DFT results

bare Co(0001), ordered monolayer of the amine C10H6F17N (R-NH2 → RNH2*, R = 1H,1H,2H,2H-perfluorodecyl) / r2SCAN+rVV10 on rev-vdW-DF2 geometries (remark: not checked against measurements; a small difference, which magnifies errors) / ΔE per added molecule (2.72 → 3.17 molecules/nm², ΔE < 0 favorable): -2.4 eV / ΔE per added molecule (3.17 → 3.81 molecules/nm², ΔE < 0 favorable): -1.6 eV
H-covered GaN(000-1) surface, reaction GaH(g) → GaH* (adsorption of a growth species), 3/4 ML H, 1.05 nm² supercell / RPBE//r2SCAN+rVV10 (remark: not checked against measurements) / adsorption energy E(surface + adsorbate) − E(surface) − E(free adsorbate): -0.80 eV